Formula	Symmetry	Theory	Result
Mn3Cr3Te2O16	P1	r²SCAN+U	magnetisation 0.82 T
Co-Ag-Zn compound CoAgZn6	P4/mmm	r2SCAN	magnetisation 0.14 T; spin polarisation at Fermi level 4 %
Tl3WBr8	Cmc21	r²SCAN+U+rVV10	magnetisation 0.031 T
Fe-Ni-Zn compound Fe2Ni3Zn	P4/mmm	r2SCAN	magnetisation 1.25 T; spin polarisation at Fermi level -41 %
lanthanum nickel rhodium arsenide (La2NiRh4As3)	P-4m2	r2SCAN	magnetisation 0.050 T; spin polarisation at Fermi level -32 %
Cr-Fe-Pt compound CrFe2Pt	I4/mmm	r2SCAN	magnetisation 0.54 T; spin polarisation at Fermi level -42 %
cesium hexabromouranate(IV)	Fm-3m	r²SCAN+U	magnetisation 0.066 T
Ba3CeCrS6	R-3c	r²SCAN+rVV10	magnetisation 0.041 T
CrH2LiO10P2V	P1	r²SCAN+U	magnetisation 0.27 T
CeFr3O8P2	P-3m1	r²SCAN+U	magnetisation 0.043 T
YPt3O6	Cmmm	r2SCAN	magnetisation 0.028 T; spin polarisation at Fermi level -25 %
calcium yttrium manganese oxide (CaY3Mn4O12)	Pm	r²SCAN+U	magnetisation 0.79 T; spin polarisation at Fermi level 100 %
Sc-Ti-Co compound ScTi2Co9	R-3m	r2SCAN	magnetisation 0.86 T; spin polarisation at Fermi level -49 %
Mo2O2(PO4)(P2O7)	C2/c	r²SCAN+U	magnetisation 0.041 T
manganese scandium selenide (MnSc3Se6)	R3	r2SCAN	magnetisation 0.20 T; spin polarisation at Fermi level 99 %
copper platinum chromium oxide (CuPtCrO6)	P-31c	r2SCAN	magnetisation 0.13 T; spin polarisation at Fermi level -100 %
Sr-Ca-Ga compound Sr3CaGa	P42/mnm	r2SCAN	magnetisation 0.002 T; spin polarisation at Fermi level -2 %
cesium sodium plutonium chloride (CsNaPuCl6)	P-31c	r²SCAN+rVV10	magnetisation 0.15 T
lanthanum zirconium antimonide (LaZrSb)	P4/nmm	r²SCAN+rVV10	magnetisation 0.090 T; spin polarisation at Fermi level -4 %
Cs-K-Eu-Bi compound CsKEu2Bi2	P4mm	r²SCAN+rVV10	magnetisation 0.60 T
sodium manganese titanium selenide (Na3MnTi2Se6)	P-1	r2SCAN	magnetisation 0.27 T
Ta-Mn-Ru-Rh compound TaMnRuRh	F-43m	r2SCAN	magnetisation 0.96 T; spin polarisation at Fermi level -13 %
K6PtF12	R-3	r2SCAN	magnetisation 0.065 T; spin polarisation at Fermi level -100 %
Br2Cu3F6Ge	C2/m	r²SCAN+U	magnetisation 0.064 T; spin polarisation at Fermi level -99 %
Y-Fe-Ga compound Y8FeGa2	C2/m	r2SCAN	magnetisation 0.077 T; spin polarisation at Fermi level -8 %
NiRh6Zn	C2/m	r2SCAN	magnetisation 0.19 T; spin polarisation at Fermi level -23 %
Sc-Co-Al compound Sc5CoAl4	P4/mmm	r2SCAN	magnetisation 0.040 T; spin polarisation at Fermi level 18 %
potassium europium fluoride (K2EuF6)	Immm	r2SCAN	magnetisation 0.39 T
V12GaSi3	Pmmm	r2SCAN	magnetisation 0.22 T; spin polarisation at Fermi level -40 %
titanium tantalum boride (Ti3Ta3B4)	Amm2	r2SCAN	magnetisation 0.042 T; spin polarisation at Fermi level -10 %
francium sodium manganese arsenide (Fr2NaMnAs2)	Ibam	r²SCAN+rVV10	magnetisation 0.24 T; spin polarisation at Fermi level 100 %
V-Mn-Ru compound V4MnRu3	P4/mmm	r2SCAN	magnetisation 0.20 T; spin polarisation at Fermi level 54 %